{"formula": "Zr2Ta5C7", "sg": "P-1", "case": "neutral C vacancy (site 3 of 4), 28-atom cell, from the pure elements", "xc": "r²SCAN", "formation energy [eV]": 0.78}
{"formula": "Al2NP", "sg": "P3m1", "case": "V_P^×, under -2% of biaxial strain in the (0001) plane (on the ordered crystal's own axes), 36-atom cell, from the pure elements", "xc": "SevenNet-l3i5 (machine-learned potential)", "formation energy [eV]": 1.22}